Simulation summary

Compound	Space group	System	Functional	Remark	Result
alpha-quartz SiO<sub>2</sub>	No. 154	vanadium on the silicon site, minimum-energy configuration at every charge state	HSE	not checked against measurements	change in charged-state formation energy at E<sub>F</sub> = VBM, q = +1, hydrostatic ΔV/V = -1.5% 15 meV; change in charged-state formation energy at E<sub>F</sub> = VBM, q = +1, hydrostatic ΔV/V = +1.5% -12 meV; change in defect formation energy at -2% biaxial strain in the (001) plane for charge state +1, with the Fermi level at the VBM 24 meV; change in defect formation energy at +2% biaxial strain in the (001) plane for charge state +1, with the Fermi level at the VBM -6 meV; formation enthalpy change of the defect in charge state +1 with uniaxial loading along [100] to -1% strain, preferred orientation, Fermi energy at the valence-band edge -3 meV; formation enthalpy change of the defect in charge state +1 with uniaxial loading along [100] to +1% strain, preferred orientation, Fermi energy at the valence-band edge 2 meV
cubic Y2O3	Ia-3	Mn on Y's site, in its lowest form at each charge	HSE	the supercell may bias an open shell's anisotropy; not checked against measurements	change in charged-state formation energy at E<sub>F</sub> = VBM, q = +1, hydrostatic ΔV/V = -1.5% -256 meV; change in charged-state formation energy at E<sub>F</sub> = VBM, q = +1, hydrostatic ΔV/V = +1.5% 241 meV; E<sub>f</sub>(ε) − E<sub>f</sub>(0) for charge state q = +1 with E<sub>F</sub> at the VBM, biaxial strain ε = -2% in the (001) plane, most favorable orientation -317 meV; E<sub>f</sub>(ε) − E<sub>f</sub>(0) for charge state q = +1 with E<sub>F</sub> at the VBM, biaxial strain ε = +2% in the (001) plane, most favorable orientation 381 meV; formation enthalpy change of the defect in charge state +1 with uniaxial loading along [110] to -1% strain, preferred orientation, Fermi energy at the valence-band edge -79 meV; formation enthalpy change of the defect in charge state +1 with uniaxial loading along [110] to +1% strain, preferred orientation, Fermi energy at the valence-band edge 58 meV
beta-Ga2O3	C2/m	C on O's site next to a vacancy of O, in its lowest form at each charge	HSE	not checked against measurements	change in charged-state formation energy at E<sub>F</sub> = VBM, q = +2, hydrostatic ΔV/V = -1.5% 123 meV; change in charged-state formation energy at E<sub>F</sub> = VBM, q = +2, hydrostatic ΔV/V = +1.5% -133 meV; change in defect formation energy at -2% biaxial strain in the (001) plane for charge state +2, with the Fermi level at the VBM 420 meV; change in defect formation energy at +2% biaxial strain in the (001) plane for charge state +2, with the Fermi level at the VBM -297 meV; ΔE<sub>f</sub> (q = +2, E<sub>F</sub> = E<sub>VBM</sub>) at -1% strain under uniaxial stress along [100] 73 meV; ΔE<sub>f</sub> (q = +2, E<sub>F</sub> = E<sub>VBM</sub>) at +1% strain under uniaxial stress along [100] -71 meV
zinc-blende SiC	-	boron–boron defect pair (B<sub>C</sub>–B<sub>C</sub>), minimum-energy configuration at every charge state	HSE	not checked against measurements	change in charged-state formation energy at E<sub>F</sub> = VBM, q = +1, hydrostatic ΔV/V = -1.5% 182 meV; change in charged-state formation energy at E<sub>F</sub> = VBM, q = +1, hydrostatic ΔV/V = +1.5% -182 meV; formation enthalpy change of the defect in charge state +1 with uniaxial loading along [110] to +1% strain, preferred orientation, Fermi energy at the valence-band edge -120 meV